Simulation summary

Within LAK with a full core hole on r²SCAN geometries, an O atom (neighbours Ga at 1.85 Å (which has 4 O), Ga at 1.96 Å (5 O), In at 2.09 Å (6 O)) in amorphous In-Ga-Zn oxide (In:Ga:Zn = 2:2:1) (defect-free, quenched sample 6, 1 eV broadening, energy scale calibrated to ZnO's measured peak) (remark: such values missed their lab check; a learned potential made the glass) is found to have an O K-edge onset energy (σ = 0.25 Mb) of 532.39 eV, a centre of gravity of the oxygen K-edge X-ray absorption spectrum over 528–548 eV of 538.81 eV, an energy of the 1st of 4 peaks in the oxygen K-edge X-ray absorption spectrum of 534.0 eV, a hν at the 2nd of 4 O K-edge absorption maxima of 538.6 eV, an O K-edge absorption peak energy (3rd of 4 peaks) of 540.7 eV and a photon energy of the 4th of 4 absorption maxima at the oxygen K edge of 544.3 eV.